DFT results

orthorhombic Hf1 Pt1 [Pmma] by PBEsol => calculated energy band gap 0.00 eV
tetragonal Ge7 Si1 [P-4m2], under 4 GPa by DD-RSH-CAM => calculated energy band gap 0.77 eV